First-principles data

r²SCAN predicts that an In atom (bonded to 6 O; 2.96 Å from the defect) at an O vacancy holding two H (charge +2; as one H on metal and a hydroxyl; the missing O was bonded to 3 In; nearest metals In at 1.9 Å, In at 2.2 Å, In at 2.7 Å, In at 3.1 Å and In at 3.3 Å) in amorphous In-Zn-O with In:Zn = 5:1 (remark: such values missed their lab check, which had only other elements; a learned potential made the glass) has a quadrupole coupling C_Q of ¹¹⁵In of 193 MHz and a field-gradient asymmetry η of 0.55.

LAK on r2SCAN geometries predicts that an In atom (bonded to 5 O and 1 H; to 6 O without the defect; 2.22 Å from the defect) at an O vacancy holding two H (charge +2; as one H on metal and a hydroxyl; the missing O was bonded to 4 In; nearest metals In at 2.2 Å, In at 2.2 Å, In at 2.2 Å, In at 2.7 Å and In at 3.8 Å) in amorphous In-Ga oxide (In:Ga = 3:1) (remark: such values missed their lab check, which had only other elements; a learned potential made the glass; the sign means little, as η is near 1) has a quadrupole coupling C_Q of ¹¹⁵In of 141 MHz.

HSE06 on r2SCAN geometries gives an In atom (with a share of the trapped electrons; neighbours O at 2.20, 2.23, 2.25 and 2.28 Å; nearest metal Zn at 2.56 Å; 2.7 Å from the defect) at interstitial H (charge -1; as a hydroxyl; nearest metals Zn at 2.5 Å, Zn at 2.7 Å, In at 2.7 Å, In at 3.0 Å and In at 3.0 Å) in amorphous In-Zn oxide (In:Zn = 2:1) (remark: such values missed their lab check, which had only other elements; a learned potential made the glass; the structure isn't a minimum in HSE06; it may ionize in a larger cell; metals trap two of the electrons, and in HSE06 such forms are almost never as stable as charge +1; includes a lasting rearrangement of the glass) a quadrupole coupling C_Q of ¹¹⁵In of -338 MHz and a field-gradient asymmetry η of 0.30.

LAK on r2SCAN geometries predicts that an In atom (bonded to 5 O; 2.69 Å from the defect) at two interstitial H from a split H2 (charge 0; as one H on metal and a hydroxyl; the metals nearest to either H are In at 1.8 Å, Ga at 2.3 Å, In at 2.7 Å, In at 2.7 Å and In at 2.8 Å) in amorphous In-Ga oxide (In:Ga = 1:1) (remark: such values missed their lab check, which had only other elements; a learned potential made the glass) has a quadrupole coupling C_Q of ¹¹⁵In of 265 MHz.

HSE06 on r2SCAN geometries gives an In atom (bonded to 5 O; 3.18 Å from the defect) at an O vacancy with one H 3.9 Å away (charge +1; as H on metal; the missing O was bonded to 1 In and 3 Zn; the metals nearest to the vacant site are Zn at 2.0 Å, Zn at 2.1 Å, Zn at 2.4 Å, In at 2.5 Å and In at 3.0 Å) in amorphous In-Ga-Zn oxide (In:Ga:Zn = 3:1:1) (remark: such values missed their lab check, which had only other elements; a learned potential made the glass) a quadrupole coupling C_Q of ¹¹⁵In of 274 MHz.

r²SCAN predicts that an In atom (bonded to 5 O at 2.06 to 2.26 Å) in amorphous In₂O₃ (no defects, quench #5) (remark: such values missed their lab check, which had only other elements; a learned potential made the glass) has a quadrupole coupling C_Q of ¹¹⁵In of 125 MHz and a field-gradient asymmetry η of 0.62.

r²SCAN predicts that an In atom (with a share of the trapped electrons; neighbours O at 2.08, 2.11 and 2.18 Å; nearest metal Ga at 2.71 Å; 1.66 Å from the defect) at an O vacancy (charge 0; the missing O was bonded to 2 In and 1 Ga; nearest metals Ga at 1.5 Å, In at 1.7 Å, In at 2.5 Å, Ga at 2.8 Å and Zn at 3.1 Å) in non-crystalline In–Ga–Zn oxide with [In]:[Ga]:[Zn] = 2:3:1 (remark: such values missed their lab check, which had only other elements; a learned potential made the glass) has a quadrupole coupling C_Q of ¹¹⁵In of -381 MHz and a field-gradient asymmetry η of 0.35.

HSE06 on r2SCAN geometries gives an In atom (bonded to 6 O; 2.58 Å from the defect) at interstitial H (charge +1; as a hydroxyl; nearest metals Zn at 2.4 Å, Ga at 2.4 Å, In at 2.6 Å, In at 2.6 Å and In at 2.7 Å) in non-crystalline In–Ga–Zn oxide with [In]:[Ga]:[Zn] = 1:2:1 (remark: such values missed their lab check, which had only other elements; a learned potential made the glass) a quadrupole coupling C_Q of ¹¹⁵In of 200 MHz.

HSE06 on r2SCAN geometries predicts that an In atom (bonded to 6 O; 2.93 Å from the defect) at interstitial H (charge +1; as a hydroxyl; nearest metals In at 2.5 Å, Ga at 2.6 Å, In at 2.6 Å, Ga at 2.8 Å and In at 2.8 Å) in amorphous In-Ga-O with In:Ga = 2:1 (remark: such values missed their lab check, which had only other elements; a learned potential made the glass) has a quadrupole coupling C_Q of ¹¹⁵In of 143 MHz.

r²SCAN predicts that an In atom (bonded to 6 O; to 5 O without the defect; 2.45 Å from the defect) at interstitial H (charge +1; as a hydroxyl; nearest metals Ga at 2.3 Å, Ga at 2.4 Å, In at 2.5 Å, Ga at 3.0 Å and In at 3.0 Å) in amorphous In-Ga-O with In:Ga = 1:2 (remark: such values missed their lab check, which had only other elements; a learned potential made the glass) has a quadrupole coupling C_Q of ¹¹⁵In of -207 MHz and a field-gradient asymmetry η of 0.71.

LAK on r2SCAN geometries gives an In atom (bonded to 6 O; 3.53 Å from the defect) at an O vacancy (charge +2; the missing O was bonded to 3 In and 1 Ga; nearest metals In at 2.4 Å, In at 2.5 Å, In at 2.5 Å, Ga at 2.5 Å and Ga at 3.2 Å) in non-crystalline In–Ga–Zn oxide with [In]:[Ga]:[Zn] = 1:4:1 (remark: such values missed their lab check, which had only other elements; a learned potential made the glass; includes a lasting rearrangement of the glass; the sign means little, as η is near 1) a quadrupole coupling C_Q of ¹¹⁵In of 203 MHz.

LAK on r2SCAN geometries gives an In atom (bonded to 6 O; 3.42 Å from the defect) at interstitial H (charge +1; as a hydroxyl; nearest metals Ga at 2.4 Å, In at 2.5 Å, In at 2.8 Å, In at 2.9 Å and In at 3.0 Å) in non-crystalline In–Ga–Zn oxide with [In]:[Ga]:[Zn] = 3:2:1 (remark: such values missed their lab check, which had only other elements; a learned potential made the glass) a quadrupole coupling C_Q of ¹¹⁵In of 185 MHz.